Tm2Ni4InGa [Pmm2, #25] was studied in r²SCAN, where its E$_{f}$ equals -0.5 eV atom⁻¹.
cubic PbSc$_{3}$C [#221] was studied in r²SCAN, where its E$_{f}$ equals -0.8 eV atom⁻¹.